## AlTi₂O₅ (Cmcm, orthorhombic)
HSE06 results
remark: doubtful: it includes the strain energy of another functional's geometry
formation enthalpy: -3.10 eV/atom

## PbSnCd₂As₂Sb₂ (C2, monoclinic)
r²SCAN results
formation enthalpy: -0.07 eV/atom

## Mo₆SrS₈ (R3̄, rhombohedral)
PBEsol results
formation enthalpy: -0.99 eV/atom

## VFe2S4 (Cm)
PET-OMat-S (machine-learned potential) results
formation enthalpy: -0.63 eV/atom

## SnZrHf₂O₈ (P4̄2m, tetragonal)
AM05 results
formation enthalpy: -3.03 eV/atom

## Zn₃NiY (P2₁/m, monoclinic)
vdW-DF results
remark: doubtful: it includes the strain energy of another functional's geometry
formation enthalpy: -0.33 eV/atom

## PbCa₂Br₆ (P3̄1m, trigonal)
r2SCAN+rVV10 results
formation enthalpy: -2.07 eV/atom

## Sc3Ni3Li2ZnAl3 (Imm2)
PET-OMat-S (machine-learned potential) results
formation enthalpy: -0.47 eV/atom